Calculated properties

We ran transition-state theory on HSE06-D3(BJ)//r2SCAN+rVV10 on Mo(CO)6 adsorbed on amorphous Si3N4 with 4.3 × 10¹⁴ F/cm² and 4.3 × 10¹⁴ NH/cm² (1.16 nm² supercell) (remark: not checked against measurements; one patch of a glass that a learned potential made; the slab has a lower form) and found that its activation energy for molecular desorption from the Arrhenius equation at 250 °C is 0.58 eV, its log10 of the rate coefficient for molecular desorption in s⁻¹ at 150 °C is 9.8, its log10 of the rate coefficient for molecular desorption in s⁻¹ at 250 °C is 11.2, its log10 of the rate coefficient for molecular desorption in s⁻¹ at 350 °C is 12.1 and its log10 of the rate coefficient for molecular desorption in s⁻¹ at 450 °C is 12.7.